Simulation summary

compound  space group  case  functional  result
tetragonal ordered RbSr0.5Ca0.5As  P-4m2, no. 115  neutral Rb-on-Sr antisite, supercell size: 24 atoms  r2SCAN+rVV10  total magnetization of the cell 1 μB; maximum atom-resolved spin moment 0.167 μB
CuGeO3  -  two-dimensional crystal  r2SCAN+rVV10  electron affinity (EA) 5.67 eV